First-principles data

r2SCAN run on Sc₄Ga₂N in I4/mmm, keeping the Y₄Ga₂N lattice finished: density of states within about 0.2 eV of the Fermi level = 0.615 states/eV per atom
PBEsol run on Zr₃RhIn₃Ge₂ in P6̄2m finished: density of states within about 0.2 eV of the Fermi level = 0.851 states/eV per atom